Simulation summary

Crystal & Symmetry & Case & Theory & Remark & Result \\
\hline
Cd2Sn2STe3 & P4mm & - & v2-sregTM & doubtful & real part of the complex refractive index at 589 nm 4.181; k at 589 nm 2.497 \\
YSb2 & P4/nmm & - & GGA-PBEsol & - & formation enthalpy -0.74 eV atom⁻¹ \\
CoIrNi4Zn2C2 & I4/mmm & - & GGA-PBEsol & - & volume 10.7 A^3/atom \\
Mg4SSe2Te & C2 & - & N12 & - & onset of the high-absorption region (α ≥ 10/μm) 3.850 eV; reflectivity at 589 nm 17.32 %; real part of the complex refractive index at 589 nm 2.426; k at 589 nm 0.000; real part of the complex refractive index at 193 nm 2.139; k at 193 nm 1.901 \\
lithium thioantimonate (Li3SbS4) & I4/mmm & pressurized to 4.5 GPa & HSE & doubtful: the average over energy may be far from the value at the Fermi level itself, and can even change the other way & density of states within about 0.2 eV of the Fermi energy 0.230 states/eV per atom \\
Mg3ZnSe2Te2 & R3m & - & GGA-PBEsol & - & min. optical phonon freq. at Γ (imag. as negative) 35.49 cm-1 \\
C4H12Br4FeP & F-43m & (001)-plane biaxial strain: +2%, cell clamped out of plane & HSE06+D3 & without LO-TO splitting & maximum zone-center phonon frequency (no LO-TO splitting) 3150 cm-1 \\
Co3CuIn4 & P3m1 & - & MS-B86bl & - & net magnetization 0.68 μ_B/atom \\